DFT results

| Formula | Symmetry | Method | DOS near E<sub>F</sub> (about ±0.2 eV) [states/eV per atom] |
|---|---|---|---|
| ordered TiIn<sub>0.8</sub>Ga<sub>0.2</sub> | P4/mmm, No. 123 | DFT (PBEsol) | 0.826 |